Compound, Space group, Theory, Remark, ΔHf [eV/atom]
CuIn2Pt3, P-3m1, hybrid DFT (HSE06), -, -0.28
TiAg3LiSe4, P-43m, SevenNet-0+D3(BJ) (machine-learned potential), -, -0.54
RuPtAgAl3, Amm2, DFT-PBEsol, -, -0.45
Al2CO, I-42d, DFT (LDA), -, -1.38
CuNa2KO2, I4/mmm, hybrid DFT (HSE06), doubtful: it includes the strain energy of another functional's geometry, -1.10
Zn2Sb, P63/mmc, DFT (LDA), -, 0.15
Pd5CuAs, P4/mmm, hybrid DFT (HSE06), doubtful: it includes the strain energy of another functional's geometry, -0.39
ZrGeS3Te, P3m1, DFT (LDA), -, -0.78
AuCs2Cl, Cmcm, DFT (r2SCAN), -, -1.30
In2TiLa5N2, I4/mmm, SevenNet-0 (machine-learned potential), -, -0.84
Mg2Cs2PAs, P4mm, DFT (r2SCAN), -, -0.81
Zn5MgO6, C222, DFT (r2SCAN), -, -1.83
GaAl2NiSr2, P-6m2, MACE-MPA-0 (machine-learned potential), -, -0.27
VTi3C2Ge2, P3m1, DFT (LDA), -, -0.83
CdAuCuGeTe4, I-4, PET-OMAD-S (machine-learned potential), -, -0.09
Cd3MgTe4, I-42m, DFT (r2SCAN), -, -0.69